AsGe2Hg2P3 [Cmm2]
functional: HSE06+D3
magnetic moment: 0.0 μB/atom